First-principles data

At the MACE-MPA-0 (machine-learned potential) level, BaPd2P2 [I4/mmm] (started as C2/m) shows a heat of formation of -0.77 eV atom⁻¹.